DFT results

With r2SCAN+rVV10, we obtain for the etch step *NH + HBr(g) → Br (on 1 Al) + *NH-H (HBr splitting its H-Br bond) on AlN(10-10) surface passivated with one fluorine atom on every top-layer aluminum and one hydrogen atom on every top-layer nitrogen (0.93 nm² supercell) a length of the newly formed N–H bond in the product of 1.03 Å.
Calculations on the gas-phase reaction SnMe2 → SnMe + Me with a collision-limit estimate on PBE0-D3(BJ) (remark: not checked against measurements; spin-orbit coupling is treated only roughly) yield a log10 k<sub>∞</sub> (s⁻¹), upper bound, 200 °C of -7.7, a log10 k<sub>∞</sub> (s⁻¹), upper bound, 300 °C of -3.3 and a log10 k<sub>∞</sub> (s⁻¹), upper bound, 400 °C of -0.3.
Calculations on orthorhombic Pca2_1 HfO<sub>2</sub>:Ce with Ce on 6.25% of cation sites and the dopants put into adjacent cation planes in turn, the planes normal to the polar phase's c axis (fully relaxed Hf<sub>30</sub>Ce<sub>2</sub>O<sub>64</sub> supercell) with DFT-r2SCAN yield a ⟨ε^S⟩, static relative permittivity of 23.0, a static dielectric constant along the long a axis at fixed strain of 20.2, a b-axis static k value at fixed strain of 24.8 and a polar-axis (c) static dielectric constant, strain-clamped of 23.9.
Calculations on Nb on Hf's site next to a vacancy of O in monoclinic HfO2 (P21/c) (on the O site with 4 Hf neighbours at a mean 2.20 Å, net spin 1 μB at charge 0 and 2 μB at charge -1) with DFT-HSE06 (remark: such values missed their lab check) yield a reorganization energy in charge state 0, from the optimized geometry of charge state -1 of 0.81 eV, a HR factor, q = 0, starting at the q = -1 geometry of 16, an effective mode energy in charge state 0, one-dimensional 0/-1 configuration coordinate of 43 meV, a reorganization energy in charge state -1, from the optimized geometry of charge state 0 of 0.78 eV, a HR factor, q = -1, starting at the q = 0 geometry of 15 and an effective mode energy in charge state -1, one-dimensional 0/-1 configuration coordinate of 42 meV.
Calculations on an O atom (bonded to 2 In, 1 Ga and 1 Zn; to 1 In, 1 Ga and 1 Zn without the defect; 2.70 Å from the defect) at interstitial H (charge -1; as H on metal; nearest metals In at 1.8 Å, In at 1.9 Å, In at 2.6 Å, Zn at 3.2 Å and In at 3.6 Å) in amorphous InGaZnO<sub>4</sub> generated with a cooling rate of 270 K/ps with DFT-r2SCAN (remark: not checked against measurements; a learned potential made the glass; usually not the lowest form at this charge; without the cell's charged background, about 0.2 eV higher per unit of positive charge; with the core hole its sign may differ) yield an initial-state O 1s core-level shift (CLS) from the mean O binding energy in the defect-free film of 0.04 eV and an initial-state contribution to the O 1s binding energy shift, referenced to the same atom with no defect present of 0.11 eV.
Calculations on the vapor-phase conversion of Al(CH<sub>3</sub>)<sub>2</sub>Cl and Si<sub>2</sub>H<sub>6</sub> into AlH(CH<sub>3</sub>)<sub>2</sub> and SiH<sub>3</sub>SiH<sub>2</sub>Cl by exchange of ligands with transition-state theory with Eckart tunneling on ωB97M-V//ωB97X-D3(BJ) (remark: not checked against measurements) yield a log10 rate constant (cm3 molecule-1 s-1, 100 °C, high-P limit) of -26.0, a log10 rate constant (cm3 molecule-1 s-1, 200 °C, high-P limit) of -23.6, a log10 rate constant (cm3 molecule-1 s-1, 300 °C, high-P limit) of -22.0 and a log10 rate constant (cm3 molecule-1 s-1, 400 °C, high-P limit) of -20.8.
Calculations on a phosphorus-for-silicon substitution (P<sub>Si</sub>) in Si<sub>2</sub>CN<sub>4</sub> (Aea2) (chemical potentials referenced to the elemental phases) with r2SCAN with HSE06 band edges (remark: not checked against measurements) yield a ΔH<sub>f</sub> (E<sub>F</sub> = E<sub>VBM</sub> + E<sub>g</sub>/2) of 2.90 eV and a thermodynamically stable charge state at E<sub>F</sub> = E<sub>VBM</sub> + E<sub>g</sub>/2 of 1 e.
Calculations on vacancy-mediated carbon diffusion on the oxygen sublattice in bixbyite In<sub>2</sub>O<sub>3</sub> (path: the lowest for long-range travel, charge 0) with DFT-HSE06 (remark: depends on the cell's size; a rival form or path lies close; not checked against measurements) yield a lowest principal value of the elastic dipole difference, saddle point minus orientation-averaged ground state (positive = expansive) of -7.4 eV, a ΔP<sub>2</sub> (ΔP<sub>1</sub> ≤ ΔP<sub>2</sub> ≤ ΔP<sub>3</sub>), principal values of the saddle-point elastic dipole minus the orientation-averaged ground-state dipole, positive = expansive of 4.1 eV and a largest eigenvalue of ΔP<sub>ij</sub> = P<sub>ij</sub>(saddle) − ⟨P<sub>ij</sub>(ground state)⟩ averaged over orientations (positive for lattice expansion) of 9.5 eV.
Calculations on gaseous GeF(NH2)3⁺ (doublet, cation of: triaminofluorogermane) with ωB97X-D3(BJ) yield a germanium–fluorine distance of 1.705 Å, a shortest distance from the central germanium atom to a ligand nitrogen atom of 1.767 Å, a longest Ge–N distance from the central atom to a ligand of 1.841 Å, a smallest fluorine–germanium–nitrogen angle of 105 °, a ∠(F–Ge–N)_max of 124 ° and a smallest angle subtended at germanium by two bonded nitrogen atoms of 91 °.
Calculations on w-Zn<sub>0.67</sub>Mg<sub>0.33</sub>O with 2.08% Ti and 2.08% compensating vacancies on the cation sublattice (σ = 0, single SQS configuration, Zn<sub>30</sub>Mg<sub>16</sub>TiO<sub>48</sub>) with DFT-PBEsol (remark: not checked against measurements) yield a unit-cell dimension a of 3.256 Å and a lattice parameter c of 5.164 Å.
With HISS, we obtain for the nitrogen-on-oxygen substitutional defect in amorphous indium-gallium-zinc oxide (In:Ga:Zn molar ratio of 4:2:3) (n-type limit (E<sub>F</sub> at the CBM), chemical potentials set by ½N<sub>2</sub> and ½O<sub>2</sub>, original first shell of the O site: Zn at 2.08 Å, In at 2.11, 2.18 and 2.21 Å) (remark: a learned potential made the glass; not checked against measurements, and a related check on crystals missed; a single hole may be bound too weakly; one site in one model) a formation energy in charge state 0 of 5.13 eV.
With r2SCAN ΔSCF, we obtain for a Ga atom (neighbours O at 1.80, 1.84 and 1.86 Å; H at 1.60 Å; nearest metal In at 2.83 Å; 1.6 Å from the defect) at an O vacancy holding one H (charge +1; as H on metal; the missing O was bonded to 2 Ga and 1 Zn; nearest metals Ga at 1.7 Å, Ga at 1.9 Å, Zn at 2.0 Å, In at 3.2 Å and Zn at 3.4 Å) in amorphous In-Ga-Zn oxide (In:Ga:Zn = 1:1:2) (remark: not checked against measurements; a learned potential made the glass; without the cell's charged background, about 0.2 eV higher per unit of positive charge) a XPS chemical shift ΔE<sub>b</sub> of the Ga 2p level relative to its mean in the defect-free film of 0.18 eV.
With r2SCAN ΔSCF, we obtain for a W atom (bonded to 2 O at 2.08 to 2.09 Å and 9 W at 2.70 to 3.23 Å; bonded to the added O; in the electrode's outer plane) at interstitial O (1.5 Å into the monoclinic HfO2(010) from the electrode's outer plane) in a stack of monoclinic HfO2(010) between W(110) electrodes with 5.6 more O per nm² (remark: atoms' shifts narrowly missed their lab check; one small model of the interface) a W 4f7/2 BE (vs. E<sub>F</sub>, calibrated to one measured line) of 31.35 eV and a W 4f CLS vs. the average BE in the defect-free electrode interior of 0.26 eV.
With optB88-vdW//r2SCAN+rVV10, we obtain for the reaction Ru(dmbd)(CO)3 → C9H9O3Ru* + H* (by C-H scission, on the surface's metal atoms; Ru(dmbd)(CO)3 = tricarbonyl(2,3-dimethylbutadiene)ruthenium) on (2×1) oxygen-covered Mo(110) surface (½ ML in threefold sites) (1.12 nm² surface unit cell) (remark: not checked against measurements) a reaction energy with the products still adsorbed, referenced to the separated reactants of -0.53 eV.
With vdW-DF2, we obtain for BuPO3H2 adsorbed on TiN(111), with a full layer of O in the places of the next N (molecular adsorbate, areal density 0.68 nm⁻²) (remark: an idealized termination; at best metastable, as a reacted form is lower in r2SCAN+rVV10; a bond of the surface opens) a shortest O-Ti bond length between adsorbate and surface of 1.98 Å.
Calculations on a copper-for-nickel substitution (Cu<sub>Ni</sub>) in NiAl (Pm-3m) with RPBE + defect scattering theory (remark: not checked against measurements) yield a dilute-limit defect resistivity per at.% of 0.709 μΩ cm per at.%.